{"compound": "α-alumina", "system": "Zr_Al–C_Al, charge -1, spin 1/2, about C1 symmetry, nucleus: O with 1 C at 1.28 Å and 3 Al at 1.90 to 2.23 Å, 1.28 Å from the atom with the most spin", "method": "PBEsol on HSE06 geometries", "remark": "this charge is never the stable one", "isotropic hyperfine interaction with the oxygen-17 nucleus [MHz]": -2.15, "uniaxial hyperfine constant b of the oxygen-17 nucleus (A∥ = a + 2b) [MHz]": -14.8, "Voronoi atomic spin population ρ [electrons]": 0.081}
{"compound": "rock-salt magnesium oxide", "system": "Li_Mg defect, charge 0, spin 1/2, about C4v symmetry, nucleus: O with 5 Mg at 2.14 to 2.21 Å and 1 Li at 2.30 Å, with the most spin", "method": "HSE06 hybrid DFT", "remark": "HSE06, which gave the structure, may spread the hole too far", "isotropic hyperfine interaction with the oxygen-17 nucleus [MHz]": -37.6, "uniaxial hyperfine constant b of the oxygen-17 nucleus (A∥ = a + 2b) [MHz]": -100, "e²qQ/h for ¹⁷O [MHz]": -13.1, "nuclear quadrupole coupling asymmetry η": 0.00, "Voronoi atomic spin population ρ [electrons]": 0.660, "site-projected net spin of s character (PAW sphere) [electrons]": 0.010}
{"compound": "C-type yttrium oxide", "system": "Hᵢ–Ca_Y, charge -1, spin 1/2, on the Y site with 6 O at a mean 2.28 Å, about C1 symmetry, nucleus: O with 1 H at 2.09 Å, 3 Y at 2.24 to 2.32 Å and 1 Ca at 2.38 Å, 2.09 Å from the atom with the most spin", "method": "PBEsol on HSE06 geometries", "remark": "this charge is never the stable one", "isotropic hyperfine interaction with the oxygen-17 nucleus [MHz]": -34.9, "uniaxial hyperfine constant b of the oxygen-17 nucleus (A∥ = a + 2b) [MHz]": -29.9, "e²qQ/h for ¹⁷O [MHz]": -2.84, "Voronoi atomic spin population ρ [electrons]": 0.194}
{"compound": "monoclinic gallium oxide", "system": "Li_Ga–Ca_Ga, charge -2, spin 1/2, on the Ga site with 4 O at a mean 1.84 Å and the Ga site with 6 O at a mean 2.00 Å, about C1 symmetry, nucleus: O with 1 Ga at 1.93 Å, 1 Li at 1.95 Å and 1 Ca at 2.28 Å, with the most spin", "method": "PBEsol on HSE06 geometries", "isotropic hyperfine interaction with the oxygen-17 nucleus [MHz]": -23.1, "uniaxial hyperfine constant b of the oxygen-17 nucleus (A∥ = a + 2b) [MHz]": -102, "e²qQ/h for ¹⁷O [MHz]": -11.5, "Voronoi atomic spin population ρ [electrons]": 0.703}
{"compound": "monoclinic zirconia", "space_group": "#14", "system": "Nb_Zr–Ga_Zr, charge +1, spin 1/2, about C1 symmetry, nucleus: O with 3 Zr at 2.04 to 2.20 Å, 2.73 Å from the atom with the most spin", "method": "DD-PBE0 on HSE06 geometries", "remark": "a lower, rearranged state exists", "isotropic hyperfine interaction with the oxygen-17 nucleus [MHz]": -9.71, "uniaxial hyperfine constant b of the oxygen-17 nucleus (A∥ = a + 2b) [MHz]": -9.32, "Voronoi atomic spin population ρ [electrons]": 0.053}
{"compound": "hexagonal lanthanum oxide", "space_group": "#164", "system": "Vac_O–Ge_La, charge 0, spin 1/2, on the O site with 4 La at a mean 2.39 Å, about Cs symmetry, nucleus: O with 4 La at 2.32 to 2.57 Å, part of the defect, 3.39 Å from the atom with the most spin", "method": "PBEsol on HSE06 geometries", "remark": "this charge is never the stable one", "isotropic hyperfine interaction with the oxygen-17 nucleus [MHz]": -4.70, "uniaxial hyperfine constant b of the oxygen-17 nucleus (A∥ = a + 2b) [MHz]": -1.99, "e²qQ/h for ¹⁷O [MHz]": -1.41, "Voronoi atomic spin population ρ [electrons]": 0.025}
{"compound": "monoclinic IGZO", "space_group": "#10", "system": "Au_Ga defect, Ga and Zn ordered in rows, charge -1, spin 1/2, about Cs symmetry, nucleus: O with 1 Ga at 1.91 Å, 2 Zn at 2.03 Å and 1 Au at 2.14 Å, 2.14 Å from the atom with the most spin", "method": "DD-PBE0 on HSE06 geometries", "isotropic hyperfine interaction with the oxygen-17 nucleus [MHz]": -51.9, "uniaxial hyperfine constant b of the oxygen-17 nucleus (A∥ = a + 2b) [MHz]": -19.1, "e²qQ/h for ¹⁷O [MHz]": -2.00, "Voronoi atomic spin population ρ [electrons]": 0.112}
{"compound": "monoclinic HfO2", "space_group": "P21/c", "system": "Si on Hf's site next to W on Hf's site, charge 0, spin 1, about C1 symmetry, nucleus: O with 1 W at 2.03 Å and 2 Hf at 2.05 to 2.14 Å, 2.03 Å from the atom with the most spin", "method": "PBEsol on HSE06 geometries", "isotropic hyperfine interaction with the oxygen-17 nucleus [MHz]": -2.04, "uniaxial hyperfine constant b of the oxygen-17 nucleus (A∥ = a + 2b) [MHz]": -2.47, "e²qQ/h for ¹⁷O [MHz]": 1.91, "Voronoi atomic spin population ρ [electrons]": 0.048}
{"compound": "HfSiO4", "space_group": "I41/amd", "system": "Al on Si's site next to F on O's site, charge -1, spin 1/2, about Cs symmetry, nucleus: O with 1 Si at 1.60 Å and 2 Hf at 2.18 to 2.19 Å, 2.18 Å from the atom with the most spin, mean of 2 alike", "method": "r2SCAN on HSE06 geometries", "remark": "this charge is never the stable one; in a test radical the isotropic part was over 25% off the all-electron value", "isotropic hyperfine interaction with the oxygen-17 nucleus [MHz]": 2.50, "uniaxial hyperfine constant b of the oxygen-17 nucleus (A∥ = a + 2b) [MHz]": -1.05}
{"compound": "rutile titanium dioxide", "space_group": "#136", "system": "Pt_Ti defect, charge +1, spin 1/2, about C1 symmetry, nucleus: O with 1 Pt at 1.97 Å and 2 Ti at 1.98 Å, 2.76 Å from the atom with the most spin", "method": "DD-PBE0 on HSE06 geometries", "isotropic hyperfine interaction with the oxygen-17 nucleus [MHz]": -0.74, "uniaxial hyperfine constant b of the oxygen-17 nucleus (A∥ = a + 2b) [MHz]": -5.28, "e²qQ/h for ¹⁷O [MHz]": -6.79, "Voronoi atomic spin population ρ [electrons]": 0.031}
{"compound": "α-quartz SiO2", "space_group": "P3221", "system": "C on O's site next to Zr on Si's site, charge +1, spin 1/2, about C1 symmetry, nucleus: O with 1 C at 1.35 Å and 1 Si at 1.65 Å, 1.35 Å from the atom with the most spin", "method": "PBEsol on HSE06 geometries", "remark": "a lower, rearranged state exists", "isotropic hyperfine interaction with the oxygen-17 nucleus [MHz]": -6.49, "uniaxial hyperfine constant b of the oxygen-17 nucleus (A∥ = a + 2b) [MHz]": -23.9, "e²qQ/h for ¹⁷O [MHz]": -8.86, "Voronoi atomic spin population ρ [electrons]": 0.139}
{"compound": "HZO", "space_group": "#7", "system": "Hᵢ–Al_Zr, polar orthorhombic phase, Hf and Zr in alternate (001) planes, charge +1, spin 1/2, about C1 symmetry, nucleus: O with 1 Al at 1.97 Å, 2 Hf at 2.16 to 2.27 Å and 1 Zr at 2.39 Å, 2.53 Å from the atom with the most spin", "method": "DD-PBE0 on HSE06 geometries", "remark": "a lower, rearranged state exists", "isotropic hyperfine interaction with the oxygen-17 nucleus [MHz]": -3.73, "uniaxial hyperfine constant b of the oxygen-17 nucleus (A∥ = a + 2b) [MHz]": -3.90, "e²qQ/h for ¹⁷O [MHz]": -1.30, "Voronoi atomic spin population ρ [electrons]": 0.021}